Formula  Space group  Method  Surface energy σ [J/m²]
Sr₃Ir₂O₉(112̄6) surface  R3̄c, #167  r²SCAN  0.68